1. Mo diffusion along the Σ7 (21-30)[0001] symmetric tilt grain boundary in hcp Ru: RPBE (remark: the same calculation in r2SCAN missed its lab check) activation energy for migration of the Mo–vacancy pair on Ru sites along [0001] 1.40 eV, activation energy for migration of the Mo–vacancy pair on Ru sites along [4-510] 2.33 eV